formula & space group & method & ΔE_f [eV/atom] \\
\hline
orthorhombic Ca2Au3Sb & Fmmm & r²SCAN & -0.8 \\